Simulation summary

| Formula | Space group | Case | Functional | Result | experiment |
|---|---|---|---|---|---|
| Ta3Al2CoSr6O18 | No. 71 | - | r2SCAN+rVV10 | G 123 GPa; tensile modulus 305 GPa | - |
| Ag3Ba | No. 51 | - | r2SCAN+rVV10 | magnetic moment 0.00 Bohr magnetons per atom | - |
| Sr2FeMoO6 | I4/m | - | DFT (r2SCAN) | formation energy from the elements -2.60 eV per atom | - |
| HgBe3Te4 | I-42m | - | r2SCAN+rVV10 | magnetic moment 0.00 Bohr magnetons per atom | - |
| rock-salt TiC | Fm-3m | - | DFT (r2SCAN) | formation energy from the elements -0.98 eV per atom | formation enthalpy = -183.5 kJ/mol (298 K) |
| RbMo2O4 | P1 | - | DFT (r2SCAN) | bulk modulus K 102 GPa | - |
| tungsten disulfide | No. 157 | - | DD-RSH-CAM with spin-orbit coupling | computed DD-RSH-CAM direct–fundamental gap difference Eg,dir − Eg 0.03 eV | - |
| CdPb2S3 | No. 164 | (01-12) surface | DFT (r2SCAN) | surface energy σ 0.24 J m⁻² | - |
| magnesium cobaltite | No. 62 | - | DFT (r2SCAN) | magnetic moment 0.00 Bohr magnetons per atom | - |
| Li3Ta3W2Fe5Ge5 | C2 | - | Boltzmann transport at a constant relaxation time (r2SCAN's bands fitted to HSE06's, with spin-orbit coupling) | power factor S²σ at optimal electron doping at 600 K for a relaxation time of 10 fs 17.1 μW/(cm K²); peak thermoelectric power factor (PF) for electrons along the most favorable axis at 600 K with a constant relaxation time of 10 fs 19.9 μW/(cm K²); p-type power factor maximised over carrier concentration at 600 K for a 10 fs scattering time 52.0 μW/(cm K²); maximum p-type power factor along the best axis at 600 K (τ = 10 fs) 80.9 μW/(cm K²); electron transport effective mass at 600 K and a carrier density of 10²¹ cm⁻³ 0.86 mₑ; thermoelectric power for 10²¹ electrons/cm³ at 600 K assuming a constant relaxation time -34 μV/K | - |
| HfNb4Mo | Pmma | - | DFT (r2SCAN) | computed energy gap 0.00 eV | - |
| α-carbon tetrafluoride | No. 15 | (20-1) surface | r2SCAN+rVV10 | surface energy σ 0.10 J m⁻² | - |